Simulation summary

crystal, space group, method, volume [Å³ per atom]
C1 S2 Ta1 Ti1, "Pnma, no. 62", r2SCAN, 16.2
Mg2 N2 Zn1, "I4/mmm, no. 139", r2SCAN, 15.9